monoclinic BeP$_2$ (beryllium diphosphide) [C2/c], (001)-oriented surface, 3.7 Å thick film by DFT-r2SCAN -> surface energy 1.50 J/m2
orthorhombic VCrGe$_2$O$_8$ [Imm2] by DFT-HSE06 -> formation energy -1.95 eV/atom
tetragonal Rb$_2$AsOF$_5$(100) slab [I4mm], 5.9 Å thick film by DFT-r2SCAN -> electron affinity 2.05 eV
monoclinic MnCoO$_4$ [C2/m] by HSE06+D3(BJ) (remark: doubtful: the k-points may have missed a band edge, or a crossing of bands) -> calculated band gap 2.47 eV
Mg4Pd9AuP4 [Cm], far pair by optB88-vdW -> density of states within about 0.4 eV of the Fermi level 0.261 states/eV per atom
Y4AsP2Sb [Cmmm] by DFT-r2SCAN -> calculated band gap 0.00 eV
cubic La$_4$PoTe$_3$ [Pm$\bar{3}$m], neutral vacant lanthanum site ($\mathrm{Vac_{La}}$) (next to 6 Te), 32-atom cell, chemical potentials of the pure elements by DFT (LDA) (remark: doubtful) -> formation energy 1.93 eV
monoclinic Hf$_4$S$_7$Se [Cm], two-dimensional structure, 1-layer-thick film by r²SCAN+rVV10 -> hole mass (harmonic mean over directions) 0.255 m_e
rhombohedral V$_7$Co$_6$(10$\bar{1}$1) slab [R$\bar{3}$m], 11.9 Å thick film by DFT-PBEsol -> density of states within about 0.2 eV of the Fermi level 1.464 states/eV per atom
Rb2ThPbS4 [P2/m], neutral Pb-on-Th antisite, 32-atom cell, from the pure elements by DFT-HSE06 (remark: doubtful: it includes the strain energy of another functional's geometry) -> formation energy 7.34 eV
orthorhombic Ag$_4$Cd$_2$SiGeS$_4$Se$_4$ [Amm2] by PBEsol+D3 (remark: doubtful: it includes the strain energy of another functional's geometry) -> energy of mixing from Ag2CdSiS2Se2 and Ag2CdGeS2Se2 in the Fmm2 structure 0.614 meV/atom
gadolinium titanate pyrochlore, fluorine substituting for oxygen ($\mathrm{F_{O}}$) (next to 4 Gd), 1 of 28 replaced by DFT-r2SCAN -> net spin moment of the cell 57 μB, largest spin moment on one atom 6.900 μB
LaRhSi2 [P21/m], (100) surface, 8.8 Å film by DFT-PBEsol -> work function 2.86 eV
monoclinic Ta$_2$PtPd$_4$(100) slab [C2/m], 8.9 Å thick film by DFT-PBEsol -> work function 4.60 eV
tetragonal YScRhPt(110) slab [P4mm], 4.7 Å thick film by EV93 (remark: doubtful) -> density of states within about 0.2 eV of the Fermi level 0.728 states/eV per atom
orthorhombic BaSn$_2$Te$_3$ [Pmc2$_1$] by DFT-HSE06 -> calculated widest gap near the Fermi level 0.912 eV, calculated gap between filled and empty levels 0.912 eV
monoclinic Zr$_4$VCN$_4$ [Cm], hafnium substituting for zirconium ($\mathrm{Hf_{Zr}}$) (site 4 of 4), 1 of 12 replaced by DFT-PBEsol -> density of states within about 0.4 eV of the Fermi level 0.388 states/eV per atom
tetragonal ScNi$_5$Al$_4$ [P4/mmm], silver substituting for nickel ($\mathrm{Ag_{Ni}}$) (14-fold site), 1 of 20 replaced by DFT-PBEsol -> substitution energy 1.50 eV
Sn4Ge6S2Te7Se [Pm] by DFT-HSE06 (remark: doubtful: it includes the strain energy of another functional's geometry) -> energy of mixing from Sn2Ge3SSe4 and Sn2Ge3STe4 in the R3m structure 6.945 meV/atom
tetragonal Ba$_4$SnS$_5$ [I4/m] by DFT (LDA) (remark: doubtful) -> reflectance at 589 nm 20.30 %, extinction coefficient at 589 nm 0.031
barium lanthanum ruthenium oxide (Ba2LaRuO6) [R-3, no. 148], Rb_{Ba} defect, 1/6 substitution by r²SCAN+D3(BJ) (remark: not the ground state) -> net spin moment of the cell 8 μB, largest spin moment on one atom 1.728 μB
hexagonal TaZn$_3$ [P6$_3$/mmc] by WC -> density of states within about 0.4 eV of the Fermi level 0.351 states/eV per atom
rutile-type iridium oxide(100) slab, 9.0 Å thick film by DFT-PBEsol -> surface energy 2.25 J/m2
ThOHCl [R-3m] by rVV10 (remark: without LO-TO splitting) -> highest zone-center phonon frequency 1284 cm-1
tetragonal La$_2$Ni$_2$O$_5$(110) slab [P4$_2$/m], 9.3 Å thick film by DFT-HSE06 -> surface energy 1.24 J/m2
hexagonal Sn$_3$Si$_3$N$_8$ [P$\bar{6}$], bismuth substituting for silicon ($\mathrm{Bi_{Si}}$), 1 of 6 replaced by DFT-HSE06 (remark: doubtful) -> calculated widest gap near the Fermi level 0.921 eV, net spin moment of the cell 0.000 μB, largest spin moment on one atom 0.000 μB
rhombohedral Ni$_2$Cu$_2$Al$_3$(11$\bar{2}$0) slab [R3m], 5.4 Å thick film by DFT-HSE06 -> density of states within about 0.2 eV of the Fermi level 0.308 states/eV per atom
Sc3CoZn2 [P4/mmm] by HISS -> net magnetic moment 0.06 μB/atom
beta-yttrium disilicate, strontium substituting for yttrium ($\mathrm{Sr_{Y}}$), 1 of 6 replaced by DFT-r2SCAN -> lattice constant a 6.915 Å, lattice constant b 9.153 Å, lattice constant c 4.734 Å, mean distance from the doped site to its 6 nearest neighbours 2.528 Å, change in volume per atom 2.425 %
monoclinic Ti$_2$IrGe$_2$(001) slab [C2/m], 8.4 Å thick film by PET-OMat-S (machine-learned potential) -> surface energy 1.23 J/m2
AuCu3-type UTl$_3$, hafnium substituting for uranium ($\mathrm{Hf_{U}}$), 1 of 8 replaced by DFT-PBEsol -> lattice constant a 4.640 Å, mean distance from the doped site to its 12 nearest neighbours 3.253 Å, change in volume per atom -0.995 %
monoclinic V$_4$Rh [C2/m] by DFT-PBEsol -> bulk modulus 226 GPa